First-principles data

crystal; space group; system; theory; lowest zone-center optical phonon frequency (negative if imaginary) [cm⁻¹]
Ba₃LaTaAl₃O₁₂; No. 38; -; MACE-MPA-0 (machine-learned potential); 73.63
ZnBeSeTe; No. 156; -; r²SCAN; 62.84
ScPtSb; No. 216; on the lattice of YPtSb; r²SCAN; 116.9
MoRu2Al; Fm-3m; -; GGA-PBE; 139.9
ordered Al₀.₅Ga₀.₅P; No. 115; -2.25% uniaxial strain along [110]; PET-OMAD-S (machine-learned potential); 108.1
rock-salt HfC; Fm-3m; -1% biaxial strain in the (001) plane; PET-OMat-S (machine-learned potential); 356.7
Ca₄BiAs; No. 107; -; GGA-PBEsol; 70.12
rutile-type iridium oxide; -; -; vdW-DF-C09; 152.3